* CaCd₂In (Fm-3m, cubic): DFT-r2SCAN spectral bandwidth of optical hyperbolicity 0.00 eV, CIELAB chroma 4, L* 86, a* value 3, yellowness (b*) -3, minimum plasma energy over polarizations 6.66 eV
* BiPd (P6₃/mmc, hexagonal): DFT-r2SCAN spectral bandwidth of optical hyperbolicity 0.00 eV, CIELAB chroma 8, L* 86, a* value 1, yellowness (b*) 8, minimum plasma energy over polarizations 6.59 eV
* AlCa₂ISi (R3m, rhombohedral): r2SCAN+rVV10 spectral bandwidth of optical hyperbolicity 0.00 eV, CIELAB chroma 13, L* 67, a* value -6, yellowness (b*) -12, flat-surface solar absorptance 62 %
* Au₂P₃ (C2/m, monoclinic): DFT-r2SCAN spectral bandwidth of optical hyperbolicity 0.00 eV, CIELAB chroma 1, L* 73, a* value -1, yellowness (b*) 0.00, flat-surface solar absorptance 57 %